DFT results

Crystal  System  Method  Shortest bond from adsorbate N to surface Ru [Å]  N-N bond length within the adsorbate [Å]
adsorbed N2 on a ruthenium (0001) surface already covered with 1.3 ethylbenzene molecules per square nanometer  1.59 nm² cell, PhEt: ethylbenzene  rev-vdW-DF2  1.95  1.13